Computed values

C16 Al2Cu was studied in DFT-PBEsol, where its resistivity times mean free path, ρλ (along c) equals 6.754 10⁻¹⁶ Ω m². Al2PBi (P3m1) was studied in SevenNet-0 (machine-learned potential), where its volume equals 26.1 Å³/atom. Within DFT-PBE, La2AlGaO6 (R-3) is found to have a lattice constant a of 5.505 Å, a lattice constant c of 13.33 Å, a density of 6.700 g/cm³, a mean distance to the nearest neighbour of 2.035 Å, a shortest distance from Ga to its first shell of neighbours of 2.004 Å and a longest distance from Ga to its first shell of neighbours of 2.004 Å. tetragonal Hf3ZrO8 (P-42m, No. 111) (+0.8% (001) biaxial strain) was studied in DFT-PBE, where its energy relative to the unstrained cell equals 2.332 meV/atom and its mean in-plane stress, positive in tension equals 4.332 GPa. Within DFT-PBE, trigonal InGaSb2 (P3m1, No. 156) is found to have a formation energy of -0.11 eV/atom. trigonal HfWNbC3 (P3m1, No. 156) (with the lattice vectors of HfWVC3) was studied in DFT-PBEsol, where its density of states within about 0.2 eV of the Fermi level equals 0.326 states/eV per atom. Within DFT-PBE, a two-dimensional (2D) nanosheet of VSe2 is found to have an electron affinity of 5.31 eV. Within DFT-PBE, monoclinic ScInCd2Al2O8 (Pm, No. 6) (under 12 GPa pressure) is found to have a volume of 11.1 Å³/atom. Cu2In2O5 (P63/mmc) was studied in MACE-MPA-0 (machine-learned potential), where its elastic constant C44 equals 27.15 GPa, its Poisson's ratio (Hill average) equals 0.405, its longitudinal speed of sound in a polycrystal equals 5.096 km/s, its transverse speed of sound in a polycrystal equals 2.038 km/s and its elastic Debye temperature equals 291.1 K. ZrTiMoC (P-6m2) was studied in DFT-r2SCAN, where its density of states within about 0.2 eV of the Fermi level equals 0.882 states/eV per atom. Within PBEsol+D3(BJ), trigonal InGaN2 (P3m1, No. 156) is found to have a formation energy of -0.27 eV/atom. monoclinic Mg2P2O7 (C2/m, No. 12) (with the lattice vectors of Mg2As2O7) was studied in HSE06@PBE, where its computed smallest direct gap equals 6.933 eV.